DFT results

Formula; Space group; Theory; Remark; Mixing enthalpy with respect to P6/mmm VB₂ and P6/mmm MoB₂ [meV/atom]
V₂MoB₆; R-3m, No. 166; PBE; doubtful: the cell and its end members may not have kept one structure; 3.707